Computed values

Q: What does SG4 give for the (010) face of Al2 In1 N3 (Cc) (14.6 Å thick film)?
A: The conduction band minimum below the vacuum level is 3.63 eV.

Q: What does optB88-vdW give for the (001) face of orthorhombic YAlO3 (10.3 Å thick film)?
A: The conduction band minimum below the vacuum level is 2.55 eV.

Task: estimate the r2SCAN+rVV10 result for a 2D slab of Al1 In2 Se3 (P1) (layer count 1).
Answer: conduction band minimum below the vacuum level 3.82 eV

Q: What does GAM give for a (001)-oriented slab of Hf1 O4 Sn1 (slab thickness of about 10 Å, surface indexed in the ordered cell)?
A: The conduction band minimum below the vacuum level is 4.30 eV.

Task: estimate the PBEsol+D3(BJ) result for the (010) face of In1 Li1 Mg1 O3 (Imm2) (10.7 Å thick film).
Answer: conduction band minimum below the vacuum level 3.10 eV

Q: What does hybrid DFT (HSE06) give for the (001) face of Al1 Nb1 O4 (P2/c) (9.7 Å thick film)?
A: The conduction band minimum below the vacuum level is 3.49 eV.

Task: estimate the DFT (PBEsol) result for the (100) face of Ge1 O2 (Pnma) (4.8 Å thick film).
Answer: conduction band minimum below the vacuum level 4.83 eV

Q: What does DFT (LDA) give for the (010) face of Ag1 Ga1 Te2 (P21/c) (4.1 Å thick film)?
A: The conduction band minimum below the vacuum level is 3.79 eV.

Task: estimate the r2SCAN+rVV10 result for the (110) face of Cr1 H6 K3 (Fm-3m) (5.9 Å thick film).
Answer: conduction band minimum below the vacuum level 1.11 eV

Task: estimate the TASK result for a 2D slab of ordered AuBr0.5I0.5 (P42cm) (4 monolayers) (remark: doubtful).
Answer: conduction band minimum below the vacuum level 2.51 eV

Task: estimate the hybrid DFT (HSE06) result for the (100) face of Al1 In2 N4 Sc1 (I-4) (4.8 Å thick film).
Answer: conduction band minimum below the vacuum level 3.36 eV

Q: What does HISS+SOC give for the (11-20) face of Ba1 Cu2 Se2 (P-3m1) (8.3 Å thick film)?
A: The conduction band minimum below the vacuum level is 2.01 eV.

Task: estimate the hybrid DFT (HSE06) result for the Sc_Np defect in a sheet of Np1 O5 Se1 (1 of 4 replaced).
Answer: conduction band minimum below the vacuum level 6.08 eV

Task: estimate the AM05 result for the (001) face of O2 Pb1 (Pnma) (8.5 Å thick film) (remark: doubtful: the cells may differ in a second way, such as a distortion that only some of them made, so their differences needn't come from the stated change).
Answer: conduction band minimum below the vacuum level 7.35 eV

Task: estimate the hybrid DFT (HSE06) result for the (110) face of In2 N5 Sc2 Y1 (I4/mmm) (7.0 Å thick film).
Answer: conduction band minimum below the vacuum level 3.08 eV

Task: estimate the hybrid DFT (HSE06) result for the (100) surface of CsCuSe (Cmcm) (8.2 Å film).
Answer: conduction band minimum below the vacuum level 2.27 eV